First-principles data

Crystal  Space group  System  Method  Result
Pd₄Au₃In₂  C2/m, No. 12  (100)-oriented surface, 8.3 Å film  WC  DOS within ~0.2 eV of EF 0.483 states/eV per atom
Ba₂Ti₂Fe₂As₄O  Fmmm, No. 69  sulfur at the arsenic position (next to 4 Ti), 1 in 12  DFT (PBEsol)  substitution energy E_sub -1.16 eV